Simulation summary

Q: What does HSE06 give for a neutral K vacancy in KAgCdS2 [P2/c] (30-atom cell, from the pure elements) (remark: doubtful: it includes the strain energy of another functional's geometry)?
A: The formation energy is 3.9 eV.

Q: What does rVV10 give for a sheet of Ti3Se2 [I4/mmm] (2 layers)?
A: The electronic density of states near the Fermi level (within about 0.2 eV) is 0.522 states/eV per atom.

Task: estimate the WC result for Ag on the Ca site in kutnohorite MnCaC2O6 (1-in-4 replacement) (remark: doubtful: it includes the strain energy of another functional's geometry).
Answer: ΔE_sub 6.9 eV

Q: What does WC give for tetragonal Pb2AlTi5 [I4/mcm]?
A: The theoretical E_gap is 0.0 eV.

Task: estimate the mBEEF result for orthorhombic Zn10PdNi [Imm2] (remark: doubtful: it includes the strain energy of another functional's geometry).
Answer: E_form -0.2 eV per atom

Q: What does r2SCAN give for S substituting for Sb (site 5 of 6) in In3Ga2AlSb6 [Pmm2] (1 in 12)?
A: The a is 4.481 Å, the b-axis lattice constant is 4.477 Å, the lattice constant c is 18.88 Å, the mean dopant-site bond length (CN = 4) is 2.598 Å and the per-atom volume change ΔV/V_0 is -1.462 %.

Q: What does Stillinger-Weber (force field) give for the (100) surface of Cd5S3Se2 [Imm2] (8.4 Å film)?
A: The surface energy σ is 0.9 J/m2.

Q: What does PBEsol give for trigonal Zn2Ni3Ti [P-3m1]?
A: The electronic density of states near the Fermi level (within about 0.4 eV) is 0.689 states/eV per atom, the VRH shear modulus G is 38.85 GPa, the E_Hill is 108.6 GPa, the elastic stiffness c11 is 288.7 GPa, the elastic stiffness c12 is 138.3 GPa and the elastic stiffness c13 is 100.0 GPa.

Q: What does r2SCAN give for a (110)-oriented surface of cubic SnPo [F-43m] (thickness t = 10.2 Å)?
A: The EA is 4.2 eV.

Task: estimate the PBEsol result for a (100)-oriented surface of tetragonal Cu3Ni [I4/mmm] (thickness t = 5.3 Å).
Answer: electronic density of states near the Fermi level (within about 0.2 eV) 0.716 states/eV per atom

Task: estimate the PBEsol result for monoclinic SnSeO5 [C2/c].
Answer: VRH shear modulus G 26.72 GPa, E_Hill 68.98 GPa, highest Γ-point phonon frequency of the simulation cell 878.3 1/cm, ν (Hill average) 0.291, longitudinal sound velocity v_l (polycrystalline) 4.453 km/s and transverse acoustic velocity v_T in polycrystalline form 2.419 km/s

Q: What does r²SCAN+D3(BJ)-ATM give for Ga on the Nb site (7-fold site) in tetragonal Nb5Se4 [I4/m] (1-in-15 replacement)?
A: The ΔE_sub is 1.9 eV.

Q: What does PET-OMat-S (machine-learned potential) give for orthorhombic Ir2Mn3CrTi6 [Amm2]?
A: The transverse acoustic velocity v_T in polycrystalline form is 2.969 km/s and the Θ_D (elastic) is 410.3 K.

Q: What does B3LYP give for N substituting for O in CaOF [C2/m] (1 in 8)?
A: The theoretical widest band gap in the vicinity of the Fermi level is 2.756 eV, the theoretical electronic gap between occupied and empty levels is 2.756 eV, the total spin moment m_s of the cell is 1 μB and the largest local spin magnetic moment μ_spin is 0.472 μB.

Task: estimate the r2SCAN result for a neutral vacant Nb site in tetragonal NbHfO4 [P-42_1m] (24-atom supercell) (remark: doubtful: a missing or small moment may come from starting with too little spin, or none).
Answer: electronic density of states near the Fermi level (within about 0.4 eV) 0.367 states/eV per atom

Q: What does PBEsol give for Ag on the Cu site in hexagonal SnCuBa [P-6m2] (1-in-8 replacement)?
A: The ΔE_sub is -0.3 eV.

Q: What does WC give for NaAlSi [P4/nmm]?
A: The electronic density of states near the Fermi level (within about 0.4 eV) is 0.151 states/eV per atom.

Q: What does rVV10 give for a (100)-oriented surface of triclinic Sr2GeAsSb [P-1] (thickness t = 13.5 Å) (remark: doubtful: it includes the strain energy of another functional's geometry)?
A: The surface energy σ is 0.6 J/m2.

Task: estimate the r2SCAN result for Ca9TeSe2C9 [P-62m].
Answer: harmonic average of the effective mass of holes over crystal directions 0.584 m₀, median optical transition energy E_med 5.421 eV and excess enthalpy over a mechanical mixture of P-6m2 Ca3SeC3 and P-6m2 Ca3TeC3 2.510 meV per atom

Q: What does MS-B86bl give for the (10-10) surface of Ag2CrO2 [P-3m1] (5.0 Å film)?
A: The total magnetic moment per atom is 0.5 μB per atom.

Task: estimate the r2SCAN result for tetragonal VTi2CN2 [I4/mmm].
Answer: a 2.961 Å, lattice constant c 12.77 Å, calculated density 5.535 g/cm3, mean NN distance 2.078 Å and smallest interatomic separation 2.061 Å

Task: estimate the HSE12 result for a (101)-oriented surface of tetragonal ZrRb2Cl4Br2 [I4/m] (thickness t = 17.9 Å) (remark: doubtful: it includes the strain energy of another functional's geometry).
Answer: surface energy σ 0.1 J/m2

Task: estimate the HSE06 result for the (101) surface of Ti4Ru5Al [P4/mmm] (11.9 Å film) (remark: doubtful: it includes the strain energy of another functional's geometry).
Answer: surface energy σ 3.2 J/m2

Q: What does SevenNet-l3i5 (machine-learned potential) give for tetragonal Co4WTi5 [P4/mmm]?
A: The bulk modulus B_0 is 166 GPa.

Q: What does r2SCAN give for a neutral Ta antisite on the Ti site (site 4 of 4) in monoclinic Cu2Ru3TaTi4 [Cm] (30-atom supercell)?
A: The average nearest-neighbor outward relaxation at the defect site is 0.015 Å and the maximum displacement of a host atom from its unrelaxed position is 0.072 Å.

Task: estimate the BEEF-vdW result for hexagonal Fe3CrNb2 [P6_3/mmc] (remark: doubtful: it includes the strain energy of another functional's geometry).
Answer: E_form -0.1 eV per atom

Task: estimate the LDA result for O substituting for N in U2N2Te [I4/mmm] (1 in 10) (remark: doubtful: it includes the strain energy of another functional's geometry).
Answer: ΔE_sub -2.3 eV

Q: What does HSE06 give for the (100) surface of TaMo10 [C2/m] (16.8 Å film) (remark: doubtful: the cell may not be fully relaxed)?
A: The WF is 3.6 eV.

Q: What does PET-OMat-S (machine-learned potential) give for Cu on the Pd site (site 4 of 4) in monoclinic Pd3Ta [P2_1/m] (1-in-24 replacement)?
A: The ΔE_sub is 0.8 eV.

Task: estimate the HSE06 result for a neutral Cd vacancy (site 6 of 6) in CdS [P1] (36-atom cell, Cd-rich) (remark: doubtful: it includes the strain energy of another functional's geometry).
Answer: formation energy 5.3 eV

Task: estimate the HISS result for tetragonal Ga2Pt9Ta [P4/mmm].
Answer: electronic density of states near the Fermi level (within about 0.4 eV) 0.315 states/eV per atom

Q: What does HSE12s give for a (001)-oriented surface of monoclinic Ni8Fe3 [C2/m] (thickness t = 8.6 Å)?
A: The theoretical E_gap is 0.0 eV.